DFT results

1. GaAlNSb [Cc], neutral Sb vacancy, 40-atom cell: RS-DDH computed largest energy gap near the Fermi level 0.372 eV, computed energy gap between occupied and unoccupied states 0.372 eV, total spin moment ms of the cell 1 μ_B, largest local spin magnetic moment μ_spin 0.089 μ_B